DFT results

[r2SCAN on HSE06 geometries] wurtzite GaN (P63mc), B on Ga's site next to a vacancy of Ga, charge -2, spin 1/2, about C1 symmetry, nucleus: Ga with 4 N at 1.94 to 2.00 Å, 3.25 Å from the atom with the most spin (remark: the isotropic part lacks core polarization; in a test radical the isotropic part was over 25% off the all-electron value): ⁶⁹Ga isotropic hyperfine coupling = -9.59 MHz, anisotropic part (A∥ − a_iso)/2 of the ⁶⁹Ga hyperfine interaction = 0.65 MHz